DFT results

## thermal ALD of NiSi2 on Si-terminated NiSi2(111) from NiCp(NO), then SiH4, then H2, doses: 10 Pa for 2 s then 100 Pa for 10 s then 100 Pa for 10 s, with 5 s purges
a mean-field microkinetic model on r2SCAN+rVV10//rev-vdW-DF2 (worse than guessing on published processes) results
remark: this model missed its lab check; growth from the precursor alone may be false; the model has no sink for the precursor's carbon, so any that stays limits growth; saturation is unsure, as dense layers rebuild the surface; no growth of NiSi2, with solid SiO2 favoured; that may be false, as this functional puts deposition too far uphill
net number of Ni atoms deposited per unit area per cycle at 300 °C: 0.095 atoms/nm²
net number of Si atoms deposited per unit area per cycle at 300 °C: 0.19 atoms/nm²
net number of Ni atoms deposited per unit area per cycle at 400 °C: 0.092 atoms/nm²
net number of Si atoms deposited per unit area per cycle at 400 °C: 0.18 atoms/nm²

## thermal atomic layer deposition of NiSi from Ni(CH2CHCH2)2 followed by Si2H6 on the mixed Ni/Si-terminated NiSi(111) surface, doses: 10 Pa for 2 s then 100 Pa for 10 s, with 5 s purges
a mean-field microkinetic model on r2SCAN+rVV10//rev-vdW-DF2 (worse than guessing on published processes) results
remark: this model missed its lab check; growth from the precursor alone may be false; the model has no sink for the precursor's carbon, so any that stays limits growth; unlimited, CVD-like growth from an endless supply of gas, off the film's composition, with solid C favoured; the amount may depend on the film's assumed reach
net number of Ni atoms deposited per unit area per cycle at 400 °C: 47 atoms/nm²
net number of Si atoms deposited per unit area per cycle at 400 °C: 94 atoms/nm²

## thermal ALD of Ni2Si on Ni-terminated δ-Ni2Si(100) (axes b < a < c) from Ni(iPr-amd)2, then SiH2I2, doses: 10 Pa for 2 s then 100 Pa for 10 s, with 5 s purges, iPr-amd: N,N'-diisopropylacetamidinate
a mean-field microkinetic model on r2SCAN+rVV10//rev-vdW-DF2 (worse than guessing on published processes) results
remark: this model missed its lab check; growth from the precursor alone may be false; the model has no sink for the precursor's carbon, so any that stays limits growth; some by-products' volatility is assumed; saturation is unsure, as dense layers rebuild the surface; unlimited, CVD-like growth from an endless supply of gas, off the film's composition, with solid C favoured; the precursor alone deposits more if its residues can form a compound
net number of Ni atoms deposited per unit area per cycle at 300 °C: 2.4 atoms/nm²
net number of Si atoms deposited per unit area per cycle at 300 °C: 4.7 atoms/nm²
net number of Ni atoms deposited per unit area per cycle at 400 °C: 18 atoms/nm²
net number of Si atoms deposited per unit area per cycle at 400 °C: 36 atoms/nm²